First-principles data

Within LDA, FeCo3Ge in Cmcm, orthorhombic is found to have a net moment of 1.3 μB per atom.
GdAgOTe in P4/nmm, tetragonal was studied in r2SCAN, where its net moment equals 1.8 μB per atom.
Ni9AuSi2 in P4/mmm, tetragonal was studied in PBEsol+SOC, where its net moment equals 0.1 μB per atom.
Within r2SCAN, IrMn in P4/mmm, tetragonal is found to have a net moment of 0.0 μB per atom.
Mo2TiCrN4 in Imma, orthorhombic was studied in BEEF-vdW, where its net moment equals 0.4 μB per atom.
Within rVV10, β-oxygen in R-3m, rhombohedral is found to have a net moment of 1.0 μB per atom.
HfVS3Te in P3m1, trigonal ((0001)-plane biaxial strain: +3%) was studied in HSE06 (remark: doubtful: the k-mesh, or the interpolation on it, may be too coarse), where its net moment equals 0.2 μB per atom.
NbCo2Si in Fm-3m, cubic was studied in PBEsol, where its net moment equals 0.4 μB per atom.
Within HSE06, Pu4BiP3 in Pm-3m, cubic is found to have a net moment of 2.5 μB per atom.
Experiment gives CoPd3 (phase not stated) a saturation moment per atom of 0.84 μB. Within PBEsol, CoPd3 in Pmmn, orthorhombic (↑↑↓↓ spin order) is found to have a net moment of 0.0 μB per atom.
Within r2SCAN, CrMoO3 in R-3c, rhombohedral is found to have a net moment of 1.2 μB per atom.
Within optB86b-vdW, Mn2CuC in R-3m (on the lattice of Mn2ZnC) is found to have a net moment of 1.2 μB per atom.